Calculated properties

Task: estimate the r2SCAN result for Sc₄Ir₅Zn (No. 123).
Answer: λ at the reflectance dip 400 nm and R at the reflectance dip 34 %

Task: estimate the r2SCAN result for Sc₄TiAl₃ (No. 123).
Answer: λ at the reflectance dip 420 nm and R at the reflectance dip 49 %

Q: What does r2SCAN give for Y₃PN₅ (No. 140)?
A: The density of states at the Fermi energy is 0.41 per eV per atom.

Q: What does HSE06 give for C₂₀H₃₆BrCuN₄ (No. 119)?
A: The calculated direct band gap is 4.75 eV and the calculated SOC-corrected band gap is 4.61 eV.